First-principles data

compound, symmetry, theory, remark, result
rock salt dysprosium antimonide, -, hybrid DFT (HSE06), -, electrical conductivity per relaxation time σ/τ of the undoped material at room temperature 120 ×10¹⁸ per Ω m s; electrical conductivity per relaxation time σ/τ of the undoped material at 600 K 120 ×10¹⁸ per Ω m s; electrical conductivity per relaxation time σ/τ of the undoped material at 900 K 120 ×10¹⁸ per Ω m s
triclinic PRhS₄, "P1̄, triclinic", r²SCAN + SOC, "The undoped crystal's own electrons and holes change the coefficient by 10 μV/K or more up to 10¹⁸ per cm³ at 900 K, and the second set's often at heavier doping and lower temperature too. Those values hang on the gap, and on giving electrons and holes the same relaxation time. r2SCAN usually makes a gap too narrow. HSE06 gives these bands a gap of 2.11 eV", electrical conductivity per relaxation time σ/τ of the undoped material at 900 K 0.0040 ×10¹⁸ per Ω m s
Ag2ZrTe3, C2/m, r²SCAN + SOC, "The undoped crystal's own electrons and holes change the coefficient by 10 μV/K or more up to 10¹⁹ per cm³ at 600 K and up to 10²⁰ at 900 K, and the second set's often at heavier doping and lower temperature too. Those values hang on the gap, and on giving electrons and holes the same relaxation time. r2SCAN usually makes a gap too narrow. HSE06 gives these bands a gap of 0.77 eV", ratio of electrical conductivity to relaxation time along the highest-conductivity axis at room temperature without doping 0.00040 ×10¹⁸ per Ω m s; ratio of electrical conductivity to relaxation time along the highest-conductivity axis at 600 K without doping 0.12 ×10¹⁸ per Ω m s; ratio of electrical conductivity to relaxation time along the highest-conductivity axis at 900 K without doping 0.99 ×10¹⁸ per Ω m s; undoped electrical conductivity over relaxation time along the second principal axis at room temperature 0.00031 ×10¹⁸ per Ω m s; undoped electrical conductivity over relaxation time along the second principal axis at 600 K 0.079 ×10¹⁸ per Ω m s; undoped electrical conductivity over relaxation time along the second principal axis at 900 K 0.54 ×10¹⁸ per Ω m s
antiperovskite CInSc₃, -, r²SCAN + SOC, "The undoped crystal's own electrons and holes change the coefficient by 10 μV/K or more up to 10²⁰ per cm³ at 300 K, up to 10²⁰ at 600 K and up to 10²¹ at 900 K, and the second set's often at heavier doping and lower temperature too. Those values, of which some even have their sign reversed, hang on the overlap, and on giving electrons and holes the same relaxation time. r2SCAN can close a real gap. HSE06 gives these bands no gap", electrical conductivity per relaxation time σ/τ of the undoped material at room temperature 10 ×10¹⁸ per Ω m s; electrical conductivity per relaxation time σ/τ of the undoped material at 600 K 13 ×10¹⁸ per Ω m s; electrical conductivity per relaxation time σ/τ of the undoped material at 900 K 18 ×10¹⁸ per Ω m s
monoclinic Au₂B₂S₃Se, "C2, monoclinic", r²SCAN + SOC, -, ratio of electrical conductivity to relaxation time along the highest-conductivity axis at 900 K without doping 0.00031 ×10¹⁸ per Ω m s; undoped electrical conductivity over relaxation time along the second principal axis at 900 K 0.00027 ×10¹⁸ per Ω m s; undoped σ/τ along the least conducting axis at 900 K 0.00026 ×10¹⁸ per Ω m s
orthorhombic BaGa₂Te₄, "Cccm, orthorhombic", r²SCAN + SOC, "The undoped crystal's own electrons and holes change the coefficient by 10 μV/K or more up to 10¹⁸ per cm³ at 600 K and up to 10¹⁹ at 900 K, and the second set's often at heavier doping and lower temperature too. Those values, of which some even have their sign reversed, hang on the gap, and on giving electrons and holes the same relaxation time. r2SCAN usually makes a gap too narrow. HSE06 gives these bands a gap of 0.95 eV", electrical conductivity per relaxation time σ/τ of the undoped material at room temperature 1.1e-05 ×10¹⁸ per Ω m s; electrical conductivity per relaxation time σ/τ of the undoped material at 600 K 0.012 ×10¹⁸ per Ω m s; electrical conductivity per relaxation time σ/τ of the undoped material at 900 K 0.16 ×10¹⁸ per Ω m s
BaNi2P4, Immm, r²SCAN + SOC, "The undoped crystal's own electrons and holes change the coefficient by 10 μV/K or more up to 10²¹ per cm³ at 300 K, up to 10²¹ at 600 K and up to 10²¹ at 900 K, and the second set's often at heavier doping and lower temperature too. Those values hang on the overlap, and on giving electrons and holes the same relaxation time. r2SCAN can close a real gap. HSE06 gives these bands no gap", relaxation-time-normalized electrical conductivity of the undoped crystal parallel to the a axis at room temperature 200 ×10¹⁸ per Ω m s; relaxation-time-normalized electrical conductivity of the undoped crystal parallel to the a axis at 600 K 200 ×10¹⁸ per Ω m s; relaxation-time-normalized electrical conductivity of the undoped crystal parallel to the a axis at 900 K 200 ×10¹⁸ per Ω m s; intrinsic b-axis conductivity per unit relaxation time (σb/τ) at room temperature 350 ×10¹⁸ per Ω m s; intrinsic b-axis conductivity per unit relaxation time (σb/τ) at T = 600 K 340 ×10¹⁸ per Ω m s; intrinsic b-axis conductivity per unit relaxation time (σb/τ) at T = 900 K 340 ×10¹⁸ per Ω m s
TlAgSe, Pnma, r²SCAN + SOC, "The undoped crystal's own electrons and holes change the coefficient by 10 μV/K or more up to 10¹⁸ per cm³ at 600 K and up to 10¹⁹ at 900 K, and the second set's often at heavier doping and lower temperature too. Those values, of which some even have their sign reversed, hang on the gap, and on giving electrons and holes the same relaxation time. r2SCAN usually makes a gap too narrow. HSE06 gives these bands a gap of 0.99 eV", relaxation-time-normalized electrical conductivity of the undoped crystal parallel to the a axis at 600 K 0.0059 ×10¹⁸ per Ω m s; relaxation-time-normalized electrical conductivity of the undoped crystal parallel to the a axis at 900 K 0.13 ×10¹⁸ per Ω m s; intrinsic b-axis conductivity per unit relaxation time (σb/τ) at T = 600 K 0.0074 ×10¹⁸ per Ω m s; intrinsic b-axis conductivity per unit relaxation time (σb/τ) at T = 900 K 0.18 ×10¹⁸ per Ω m s; intrinsic c-axis conductivity per unit relaxation time (σc/τ) at T = 600 K 0.0049 ×10¹⁸ per Ω m s; intrinsic c-axis conductivity per unit relaxation time (σc/τ) at T = 900 K 0.12 ×10¹⁸ per Ω m s
Ag2HgGeTe2Se2, Fmm2, r²SCAN + SOC, "The undoped crystal's own electrons and holes change the coefficient by 10 μV/K or more up to 10¹⁹ per cm³ at 300 K, up to 10²⁰ at 600 K and up to 10²⁰ at 900 K, and the second set's often at heavier doping and lower temperature too. Those values, of which some even have their sign reversed, hang on the overlap, and on giving electrons and holes the same relaxation time. r2SCAN can close a real gap. HSE06 gives these bands a gap of 0.20 eV", relaxation-time-normalized electrical conductivity of the undoped crystal parallel to the a axis at room temperature 1.2 ×10¹⁸ per Ω m s; relaxation-time-normalized electrical conductivity of the undoped crystal parallel to the a axis at 600 K 4.2 ×10¹⁸ per Ω m s; relaxation-time-normalized electrical conductivity of the undoped crystal parallel to the a axis at 900 K 9.0 ×10¹⁸ per Ω m s; intrinsic b-axis conductivity per unit relaxation time (σb/τ) at room temperature 0.76 ×10¹⁸ per Ω m s; intrinsic b-axis conductivity per unit relaxation time (σb/τ) at T = 600 K 2.4 ×10¹⁸ per Ω m s; intrinsic b-axis conductivity per unit relaxation time (σb/τ) at T = 900 K 4.9 ×10¹⁸ per Ω m s
scheelite-type silver pertechnetate, -, r²SCAN + SOC, -, electrical conductivity per relaxation time σ/τ of the undoped material at 900 K 0.00060 ×10¹⁸ per Ω m s
rhombohedral NdSe₂Tl, "R3̄m, rhombohedral", r²SCAN + SOC, -, electrical conductivity per relaxation time σ/τ of the undoped material at 900 K 0.0021 ×10¹⁸ per Ω m s
monoclinic Ag₂In₂Se₃Te, "C2, monoclinic", HSE06 + SOC, -, electrical conductivity per relaxation time σ/τ of the undoped material at 600 K 0.00078 ×10¹⁸ per Ω m s; electrical conductivity per relaxation time σ/τ of the undoped material at 900 K 0.024 ×10¹⁸ per Ω m s
orthorhombic B₄DyMo, "Pbam, orthorhombic", hybrid DFT (HSE06), -, intrinsic c-axis conductivity per unit relaxation time (σc/τ) at room temperature 0.00051 ×10¹⁸ per Ω m s; intrinsic c-axis conductivity per unit relaxation time (σc/τ) at T = 600 K 0.20 ×10¹⁸ per Ω m s; intrinsic c-axis conductivity per unit relaxation time (σc/τ) at T = 900 K 1.8 ×10¹⁸ per Ω m s
cinnabar (HgS), P3221, r²SCAN + SOC, -, relaxation-time-normalized electrical conductivity of the undoped crystal parallel to the a axis at 900 K 0.00032 ×10¹⁸ per Ω m s; intrinsic c-axis conductivity per unit relaxation time (σc/τ) at T = 900 K 0.00042 ×10¹⁸ per Ω m s
orthorhombic Ag₂Se₃Sn, "Imm2, orthorhombic", r²SCAN + SOC, "The undoped crystal's own electrons and holes change the coefficient by 10 μV/K or more up to 10²⁰ per cm³ at 300 K, up to 10²⁰ at 600 K and up to 10²⁰ at 900 K, and the second set's often at heavier doping and lower temperature too. Those values, of which some even have their sign reversed, hang on the overlap, and on giving electrons and holes the same relaxation time. r2SCAN can close a real gap", relaxation-time-normalized electrical conductivity of the undoped crystal parallel to the a axis at room temperature 5.5 ×10¹⁸ per Ω m s; relaxation-time-normalized electrical conductivity of the undoped crystal parallel to the a axis at 600 K 11 ×10¹⁸ per Ω m s; relaxation-time-normalized electrical conductivity of the undoped crystal parallel to the a axis at 900 K 19 ×10¹⁸ per Ω m s; intrinsic b-axis conductivity per unit relaxation time (σb/τ) at room temperature 0.97 ×10¹⁸ per Ω m s; intrinsic b-axis conductivity per unit relaxation time (σb/τ) at T = 600 K 2.1 ×10¹⁸ per Ω m s; intrinsic b-axis conductivity per unit relaxation time (σb/τ) at T = 900 K 3.2 ×10¹⁸ per Ω m s
monoclinic ordered Hg₀.₂Cd₀.₈O, "C2/m, monoclinic", r²SCAN + SOC, "The undoped crystal's own electrons and holes change the coefficient by 10 μV/K or more up to 10²¹ per cm³ at 300 K, up to 10²¹ at 600 K and up to 10²¹ at 900 K, and the second set's often at heavier doping and lower temperature too. Those values hang on the overlap, and on giving electrons and holes the same relaxation time. r2SCAN can close a real gap", undoped σ/τ along the least conducting axis at room temperature 18 ×10¹⁸ per Ω m s; undoped σ/τ along the least conducting axis at 600 K 21 ×10¹⁸ per Ω m s; undoped σ/τ along the least conducting axis at 900 K 26 ×10¹⁸ per Ω m s